{"compound": "ScGe2", "space_group": "Cmcm", "system": "(100) surface, 7.7 Å film", "method": "BEEF-vdW", "electronic DOS in a window of about ±0.2 eV centered on the Fermi energy [states/eV per atom]": 0.596}
{"compound": "Ag₂Al₂Co", "space_group": "#107", "method": "optB88-vdW", "electronic DOS in a window of about ±0.2 eV centered on the Fermi energy [states/eV per atom]": 0.483, "spin polarization near E_F [%]": -0.24, "largest local spin magnetic moment μ_spin [μ_B]": 0.463}
{"compound": "Mo₅NbTa₂", "space_group": "#139", "method": "SG4", "electronic DOS in a window of about ±0.2 eV centered on the Fermi energy [states/eV per atom]": 0.534}
{"compound": "Au₂Ga₄Sr₃", "space_group": "#12", "method": "r2SCAN meta-GGA", "electronic DOS in a window of about ±0.2 eV centered on the Fermi energy [states/eV per atom]": 0.472}
{"compound": "Co2Cu2Al", "space_group": "R-3m", "system": "(10-11) surface, 6.6 Å film", "method": "HSEsol", "electronic DOS in a window of about ±0.2 eV centered on the Fermi energy [states/eV per atom]": 0.240, "spin polarization near E_F [%]": 8.36, "largest local spin magnetic moment μ_spin [μ_B]": 1.934}
{"compound": "Pt₂Th (001) surface", "space_group": "#139", "system": "slab thickness = 14.3 Å", "method": "DFT-LDA", "electronic DOS in a window of about ±0.2 eV centered on the Fermi energy [states/eV per atom]": 0.338}
{"compound": "WMo", "space_group": "Fd-3m", "method": "TM", "remark": "doubtful", "electronic DOS in a window of about ±0.2 eV centered on the Fermi energy [states/eV per atom]": 0.492, "⟨v_F⟩ [10⁵ m/s]": 5.288}
{"compound": "Ca2Mg3Ag", "space_group": "P63/mmc", "system": "(10-10) surface, 10.5 Å film", "method": "DFT (PBEsol)", "electronic DOS in a window of about ±0.2 eV centered on the Fermi energy [states/eV per atom]": 0.771}
{"compound": "SrTl3", "space_group": "Pm-3m", "system": "(111) surface, 16.9 Å film", "method": "DFT (PBEsol)", "remark": "doubtful: the cells may differ in a second way, such as a distortion that only some of them made, so their differences needn't come from the stated change", "electronic DOS in a window of about ±0.2 eV centered on the Fermi energy [states/eV per atom]": 0.643}
{"compound": "UBiTe", "space_group": "P4/nmm", "system": "(100) surface, 10.9 Å film", "method": "DFT-LDA", "electronic DOS in a window of about ±0.2 eV centered on the Fermi energy [states/eV per atom]": 3.123, "spin polarization near E_F [%]": 94.48, "largest local spin magnetic moment μ_spin [μ_B]": 2.390}
{"compound": "ScZrCu4Ga2", "space_group": "P-6m2", "system": "(11-20) surface, 10.4 Å film", "method": "DFT-LDA", "electronic DOS in a window of about ±0.2 eV centered on the Fermi energy [states/eV per atom]": 0.669}
{"compound": "MoPt₂", "space_group": "#71", "method": "DFT-LDA", "electronic DOS in a window of about ±0.2 eV centered on the Fermi energy [states/eV per atom]": 0.628, "⟨v_F⟩ [10⁵ m/s]": 5.227}